{"compound": "lithium niobate (LiNbO3)", "space_group": "R3c", "system": "LiNbO3-type phase, compressed in the [2-1-10] direction under uniaxial stress conditions", "method": "PBEsol", "true compressive stress (at 12% compressive strain) [GPa]": 18.8, "true compressive stress (at 14% compressive strain) [GPa]": 19.9, "true compressive stress (at 16% compressive strain) [GPa]": 19.3}
{"compound": "silicon nitride (Si3N4)", "space_group": "P63/m", "system": "beta-Si3N4 structure type, [0001] compression test, cell otherwise relaxed", "method": "r²SCAN", "remark": "past the first instability in r2SCAN", "true compressive stress (at 24% compressive strain) [GPa]": 249.0, "true compressive stress (at 25% compressive strain) [GPa]": 260.5, "true compressive stress (at 25.5% compressive strain) [GPa]": 269.4}
{"compound": "nickel monosilicide (NiSi)", "space_group": "Pnma", "system": "MnP prototype, lattice parameters b < a < c, [100] compression with the remaining stresses relaxed to zero", "method": "RPBE", "remark": "not well converged with the k-mesh, so an early peak may not be real", "true compressive stress (at 0.8% compressive strain) [GPa]": 1.24, "true compressive stress (at 2% compressive strain) [GPa]": 3.08, "true compressive stress (at 4% compressive strain) [GPa]": 6.21, "true compressive stress (at 6% compressive strain) [GPa]": 10.8, "true compressive stress (at 8% compressive strain) [GPa]": 16.1, "true compressive stress (at 10% compressive strain) [GPa]": 20.8}
{"compound": "silicon carbide (SiC)", "space_group": "P63mc", "system": "polytype 4H, unconfined compression, loading axis [2-1-10]", "method": "r²SCAN", "true compressive stress (at 12% compressive strain) [GPa]": 83.1, "true compressive stress (at 14% compressive strain) [GPa]": 102.7, "true compressive stress (at 16% compressive strain) [GPa]": 124.4}